Computed values

Ni(iPr-amd)2 adsorbed on Al/Ni-terminated NiAl(110) precovered with 8.5 H per nm², 1.64 nm² cell, iPr-amd: N,N'-diisopropylacetamidinate; rev-vdW-DF2; closest Ni(ads)–Al(surf) contact 2.60 angstrom; shortest Ni(adsorbate)–Ni(surface) bond length 2.65 angstrom